Simulation summary

Formula, System, Method, Result
transition state for the gas-phase protolysis reaction GeCl4 + (CH3)3CNH2 → GeCl3NHC(CH3)3 + HCl, singlet PES, ωB97X-D3(BJ), length of the forming H–Cl bond 1.74 angstrom; Mayer bond order between the bond-forming H and Cl atoms 0.42
the transition state of the gas-phase protolysis Mo(NH2)2Cl3 + NH3 → Mo(NH2)3Cl2 + HCl, doublet path, ωB97X-D3(BJ), length of the forming H–Cl bond 1.50 angstrom; Mayer bond order between the bond-forming H and Cl atoms 0.62
gas-phase adduct of RhCl(CO)2 with CH3CH2OH preceding protonolysis to Rh(CH3CH2O)(CO)2 and HCl, spin-zero state, ωB97X-D3(BJ), H–Cl separation for the bond created by the reaction 2.32 angstrom; Mayer bond order of the new H–Cl bond made by the reaction 0.09
gas-phase adduct of ScCl2F with HF preceding protonolysis to ScClF2 and HCl, spin-zero state, ωB97X-D3(BJ), H–Cl separation for the bond created by the reaction 2.07 angstrom; Mayer bond order of the new H–Cl bond made by the reaction 0.14
saddle point of the gas-phase protolysis reaction VOCl3 + CH3CH(CH3)OH → VO(CH3CH(CH3)O)Cl2 + HCl, singlet PES, ωB97X-D3(BJ), length of the forming H–Cl bond 1.45 angstrom; Mayer bond order between the bond-forming H and Cl atoms 0.64
the reactant complex of the gas-phase protolysis Ti(CH3)Cl3 + HN(CH3)2 → Ti(N(CH3)2)(CH3)Cl2 + HCl, singlet, ωB97X-D3(BJ), H–Cl separation for the bond created by the reaction 2.44 angstrom; Mayer bond order of the new H–Cl bond made by the reaction 0.03
gas-phase adduct of MoOCl4 with CH3SH preceding protonolysis to MoO(CH3S)Cl3 and HCl, spin-zero state, ωB97X-D3(BJ), H–Cl separation for the bond created by the reaction 2.98 angstrom; Mayer bond order of the new H–Cl bond made by the reaction 0.00
the gas-phase protolysis RhCl3 + (CH3)3CNH2 → Rh((CH3)3CNH)Cl2 + HCl, -, ωB97X-D3(BJ), newly formed H–Cl bond distance in product 2 1.28 angstrom; MBO(H–Cl) for the new bond in the second product 0.99